Computed values

Formula	Space group	Theory	Result
double perovskite NaGdMgWO₆	-	r²SCAN and HSE06	elastic constant (C46) -0.2 GPa
Tl₂CuAsO₄	P2₁	r²SCAN	elastic constant (C46) 1.0 GPa
MgAl₂Se₄	I4̄	r²SCAN+rVV10 and r²SCAN	elastic constant (C11) 58.1 GPa; elastic constant (C12) 26.0 GPa; elastic constant (C13) 35.1 GPa; elastic constant (C33) 56.8 GPa; elastic constant (C44) 33.4 GPa; elastic constant (C66) 27.1 GPa
CuBS₂	P2₁	r²SCAN	elastic constant (C44) 31.0 GPa; elastic constant (C55) 24.7 GPa; elastic constant (C66) 41.1 GPa; elastic constant (C15) -3.4 GPa; elastic constant (C25) 8.4 GPa; elastic constant (C35) 23.7 GPa
C₄H₈ClLiO₂	P2₁2₁2₁	r²SCAN+rVV10 and r²SCAN	elastic constant (C11) 19.9 GPa; elastic constant (C12) 9.5 GPa; elastic constant (C13) 11.7 GPa; elastic constant (C22) 15.7 GPa; elastic constant (C23) 10.4 GPa; elastic constant (C33) 33.8 GPa
CrSnSbO₆	P4₂nm	r²SCAN+U and HSE06	elastic constant (C11) 276 GPa; elastic constant (C12) 186 GPa; elastic constant (C13) 148 GPa; elastic constant (C33) 465 GPa; elastic constant (C44) 114 GPa; elastic constant (C66) 218 GPa
HgCd2Se2S	Cmc21	r²SCAN+rVV10 and r²SCAN	elastic constant (C44) 12.0 GPa; elastic constant (C55) 12.0 GPa; elastic constant (C66) 12.8 GPa
LiNb₃O₈	Cm	r²SCAN	elastic constant (C46) 0.9 GPa
CdS	P6₃mc	r²SCAN+rVV10 and r²SCAN	elastic constant (C11) 86.0 GPa; elastic constant (C12) 55.9 GPa; elastic constant (C13) 47.5 GPa; elastic constant (C33) 95.0 GPa; elastic constant (C44) 13.8 GPa
Ba₈In₈O₁₉	Cm	r²SCAN	elastic constant (C11) 147 GPa; elastic constant (C12) 78.0 GPa; elastic constant (C13) 68.5 GPa; elastic constant (C22) 132 GPa; elastic constant (C23) 70.7 GPa; elastic constant (C33) 156 GPa
ordered CdTe₀.₇₅S₀.₂₅	Pmn2₁	r²SCAN+rVV10 and r²SCAN	elastic constant (C44) 11.5 GPa; elastic constant (C55) 11.7 GPa; elastic constant (C66) 12.9 GPa
ZnAl₁₀O₁₆	R3m	r²SCAN	elastic constant (C11) 421 GPa; elastic constant (C12) 132 GPa; elastic constant (C13) 105 GPa; elastic constant (C33) 388 GPa; elastic constant (C44) 89.9 GPa; elastic constant (C14) -37.2 GPa
SnH5C2PO3	Cc	r²SCAN+rVV10 and r²SCAN	elastic constant (C11) 46.7 GPa; elastic constant (C12) 4.4 GPa; elastic constant (C13) 17.5 GPa; elastic constant (C22) 28.3 GPa; elastic constant (C23) 8.2 GPa; elastic constant (C33) 27.6 GPa
Li₄Ga₃Si₃O₁₂Cl	P4̄3n	r²SCAN	elastic constant (C11) 87.5 GPa; elastic constant (C12) 44.1 GPa; elastic constant (C44) 40.3 GPa
La₂SeSF₂	P4mm	r²SCAN	elastic constant (C11) 152 GPa; elastic constant (C12) 64.7 GPa; elastic constant (C13) 71.0 GPa; elastic constant (C33) 123 GPa; elastic constant (C44) 45.4 GPa; elastic constant (C66) 55.0 GPa
RbSbB₂O₆	Cc	r²SCAN	elastic constant (C44) 61.2 GPa; elastic constant (C55) 85.7 GPa; elastic constant (C66) 39.8 GPa; elastic constant (C15) 30.8 GPa; elastic constant (C25) 22.0 GPa; elastic constant (C35) 5.2 GPa
Bi₆TiO₈(PO₄)₂	C2	r²SCAN	elastic constant (C46) -0.4 GPa
Gd₇LuO₁₂	I2₁2₁2₁	r²SCAN and HSE06	elastic constant (C44) 67.7 GPa; elastic constant (C55) 68.3 GPa; elastic constant (C66) 69.1 GPa
GaAlSeS	P3m1	r²SCAN+rVV10 and r²SCAN	elastic constant (C11) 112 GPa; elastic constant (C12) 30.0 GPa; elastic constant (C13) 11.2 GPa; elastic constant (C33) 30.4 GPa; elastic constant (C44) 8.2 GPa; elastic constant (C14) 4.8 GPa
Ag₃VS₄	Pmn2₁	r²SCAN	elastic constant (C44) 10.5 GPa; elastic constant (C55) 10.7 GPa; elastic constant (C66) 8.7 GPa
MgBeSi₂As₄	I4̄	r²SCAN	elastic constant (C16) 0.0 GPa
Ag2GaAlO4	I-4	r²SCAN	elastic constant (C11) 157 GPa; elastic constant (C12) 121 GPa; elastic constant (C13) 107 GPa; elastic constant (C33) 126 GPa; elastic constant (C44) 16.7 GPa; elastic constant (C66) 39.7 GPa
Ca3Lu4O9	R3	r²SCAN	elastic constant (C15) -2.1 GPa
ScGeTaO₆	P4₂nm	r²SCAN	elastic constant (C11) 298 GPa; elastic constant (C12) 188 GPa; elastic constant (C13) 148 GPa; elastic constant (C33) 494 GPa; elastic constant (C44) 107 GPa; elastic constant (C66) 219 GPa
BiNi₂InO₆	R3	r²SCAN+U and HSE06	elastic constant (C11) 283 GPa; elastic constant (C12) 136 GPa; elastic constant (C13) 113 GPa; elastic constant (C33) 219 GPa; elastic constant (C44) 79.6 GPa; elastic constant (C14) -1.0 GPa
ordered Hg₀.₅Zn₀.₅Te	Pmc2₁	r²SCAN+rVV10 and r²SCAN	elastic constant (C44) 15.1 GPa; elastic constant (C55) 14.8 GPa; elastic constant (C66) 16.1 GPa
Cu₈Fe₂O₅(PO₄)₄	C2	r²SCAN+U and HSE06	elastic constant (C44) 57.5 GPa; elastic constant (C55) 60.0 GPa; elastic constant (C66) 49.4 GPa; elastic constant (C15) -16.9 GPa; elastic constant (C25) -9.9 GPa; elastic constant (C35) -8.6 GPa
In₅S₅Br	Pmn2₁	r²SCAN	elastic constant (C44) 17.2 GPa; elastic constant (C55) 26.8 GPa; elastic constant (C66) 19.4 GPa
defect chalcopyrite CdAl₂Te₄	-	r²SCAN+rVV10 and r²SCAN	elastic constant (C11) 48.4 GPa; elastic constant (C12) 21.2 GPa; elastic constant (C13) 28.0 GPa; elastic constant (C33) 48.2 GPa; elastic constant (C44) 26.7 GPa; elastic constant (C66) 22.5 GPa
InAlS3	Cmc21	r²SCAN+rVV10 and r²SCAN	elastic constant (C11) 112 GPa; elastic constant (C12) 22.7 GPa; elastic constant (C13) 48.0 GPa; elastic constant (C22) 45.6 GPa; elastic constant (C23) 11.8 GPa; elastic constant (C33) 172 GPa
GaP3O9	Cc	r²SCAN	elastic constant (C46) -0.2 GPa
SnGeSiO₆	P312	r²SCAN	elastic constant (C11) 474 GPa; elastic constant (C12) 172 GPa; elastic constant (C13) 147 GPa; elastic constant (C33) 370 GPa; elastic constant (C44) 149 GPa; elastic constant (C15) -24.0 GPa